First-principles data

| compound | case | functional | remark | ⁶⁷Zn quadrupolar coupling constant C_Q [MHz] |
|---|---|---|---|---|
| low-density amorphous InGaZnO4 (5.53 g/cm³) | Zn atom (bonded to 4 O at 1.86 to 2.18 Å), defect-free, melt-quenched sample 2 | HSE06 on r2SCAN geometries | such values missed their lab check; a learned potential made the glass | -40.1 |